Calculations on a substitutional Ag atom in diamond cubic Si (charge 0, spin 1/2, about Cs symmetry, nucleus: Si with 3 Si at 2.32 to 2.34 Å and 1 Ag at 2.45 Å, 4.0 Å from the atom with the most spin) with hybrid DFT (HSE06) (remark: not the lowest state that a search found; not HSE06's ground state; may be spin-contaminated; sensitive to the k-mesh; rough, as it's sensitive to the k-mesh; the isotropic part lacks core polarization) yield an isotropic ²⁹Si hyperfine parameter A_iso of -104 MHz and an axial spin-dipolar term b of the ²⁹Si A-tensor (A∥ = a_iso + 2b) of -28.0 MHz.